First-principles data

We ran r²SCAN on O interstitial in amorphous InGaZnO$_{4}$ (at a site where it rests at charge 0 as a peroxide ion, with O bonded to Ga at 1.91 Å, Ga at 2.08 Å, and O bonded to Zn at 2.00 Å, In at 2.17 Å) (remark: a learned potential made the glass; not checked against measurements, and a related check on crystals missed; a single hole may be bound too weakly; one site in one model; includes a lasting rearrangement of the glass; a lower form of another sort isn't counted) and found that its (1-/2-) level's depth below the conduction band minimum is 1.26 eV and its (1-/2-) level relative to the valence band maximum is 0.03 eV.